Calculated properties

| compound | system | method | remark | result |
|---|---|---|---|---|
| Cl-terminated Si(001)-(2×1) under −3.0% biaxial strain | reaction GeH4(g) + Cl* → H* + GeH3Cl(g) (exchange with a surface group; the two bonds swap partners) at a surface Si atom, in-plane supercell area 2.22 nm² | transition-state theory on rev-vdW-DF2//r²SCAN+rVV10 | not checked against measurements | log10 of the gas-surface reaction rate in s⁻¹ per free site at a reactant gas pressure of 1 Torr and 400 °C -8.7; log10 of the gas-surface reaction rate in s⁻¹ per free site at a reactant gas pressure of 1 Torr and 600 °C -6.0; log10 of the gas-surface reaction rate in s⁻¹ per free site at a reactant gas pressure of 1 Torr and 800 °C -4.2; log10 of the gas-surface reaction rate in s⁻¹ per free site at a reactant gas pressure of 1 Torr and 1000 °C -3.0 |
| α-cristobalite SiO₂(101) surface with a single-silanol density of 4.9 nm⁻² | reaction O-H* + HfI4 → O-HfI3* + HI (first ligand exchange), in-plane supercell area 1.63 nm² | transition-state theory on r²SCAN+rVV10 | this method missed its lab check on barriers; a lower path may exist; the products lie above the transition state | log10 of the gas-surface reaction rate in s⁻¹ per free site at a reactant gas pressure of 1 Torr and 400 °C 3.6; log10 of the rate constant in s⁻¹ from the adsorbed state at 100 °C 7.7; log10 of the rate constant in s⁻¹ from the adsorbed state at 200 °C 8.6; log10 of the rate constant in s⁻¹ from the adsorbed state at 300 °C 9.2; log10 of the rate constant in s⁻¹ from the adsorbed state at 400 °C 9.6 |